Crystal; Space group; Case; lab value; Method; Remark; Result
tetragonal LaPdZnGa2; I-4m2; -; -; HSE06; -; lowest q = 0 optical phonon frequency ν_opt (minus sign if imaginary) 36.85 1/cm
rhombohedral CdGaAsS; R3m; (0001) biaxial strain, ε = -1%; -; PBEsol on HSE06 bands with spin–orbit coupling; doubtful; "mean mobility of electrons over crystal directions at 300 K 2195 cm²/(V s); electron mobility (strain-plane average, 300 K) 2316 cm²/(V s); μe,⊥(300 K) along the strain-plane normal 1953 cm²/(V s); μh (300 K, directional average) 298.4 cm²/(V s); 300 K average hole mobility in the plane of the applied strain 416.8 cm²/(V s); μp normal to the strained plane at 300 K 61.49 cm²/(V s)"
CsCl-type CoSi; Pm-3m; [001], [110] shear strain component = +2.25%; -; PBEsol+DMFT; -; "largest long-lived d-shell local moment in the paramagnetic state 0.256 μB; instantaneous d-shell moment (maximum over sites) 1.315 μB; QP mass enhancement 1.448"
trigonal ordered HfS0.5SeTe0.5; P3m1; -; -; HSE12s; -; DOS near EF (about ±0.2 eV) 0.111 states/eV per atom
TiCoSi; P4/nmm; at 15 GPa; -; r2SCAN; without LO-TO splitting; highest-frequency Γ mode without LO–TO splitting 477 1/cm
Ca2FeCo3Si2P2; C2; -1.2% biaxial strain in the (001) plane; -; HSE06; -; cell volume per atom 13.8 A^3/atom
monoclinic ordered InAlTe2.5S0.5; Cm; -; -; r2SCAN+D3(BJ); doubtful: the cell and its end members may not have kept one structure; ΔE_mix vs. C2/m InAlS3 and C2/m InAlTe3 22.62 meV per atom
monoclinic ordered Mg0.5Hg0.5Te; Cm; -; -; SevenNet-0 (machine-learned potential); -; formation energy -0.53 eV per atom
monoclinic Zr8AgAuIn2; C2/m; ε_biax = +3% in the (001) plane, all other strains zero; -; r2SCAN; without LO-TO splitting; highest-frequency Γ mode without LO–TO splitting 196 1/cm
tetragonal MgTiZr2C; P4/mmm; -; -; PBEsol; -; "basal-plane ρλ 15.02 10⁻¹⁶ Ω m²; ρλ along the c-axis 13.96 10⁻¹⁶ Ω m²; polycrystalline Poisson's ratio ν (Hill average) 0.224; aggregate compressional wave velocity VP 7.013 km s⁻¹; transverse elastic wave velocity in the polycrystal 4.182 km s⁻¹; Debye temperature ΘD from the average sound velocity 530.2 K"
tetragonal HfVGa; P4/nmm; -; -; WC; -; DOS near EF (about ±0.2 eV) 0.862 states/eV per atom
L12 MnNi3; Pm-3m; -1% uniaxial strain along [110]; unstrained MnNi3 (Cu3Au type (L1_2), Pm-3m): saturation moment per atom 1.02 μB; r2SCAN; -; magnetic moment 1.39 μ_B/atom
tetragonal KNa2SbO4; I-42m; with the lattice vectors of RbNa2SbO4; -; PBEsol; -; "lowest q = 0 optical phonon frequency ν_opt (minus sign if imaginary) 85.48 1/cm; mean electronic dielectric constant ε∞ 2.834; long-wavelength refractive index n∞ averaged over polarisation directions 1.683; signed birefringence (nε − nω) 0.015"
monoclinic Ag2SiS3; Cc; external pressure of 8 GPa; -; r2SCAN; -; calculated bandgap 2.09 eV
tetragonal BSi2As; I-42d; with the lattice vectors of BSi2P; -; r2SCAN; -; "average nearest-neighbor distance ⟨dNN⟩ 2.069 Å; average nearest-neighbor distance at the 4-coordinate As site 2.340 Å"
monoclinic ordered Sc0.25Ga0.5Al0.25N; P2/m; -; -; PBEsol; doubtful: two programs disagree under PBEsol; εs 46.1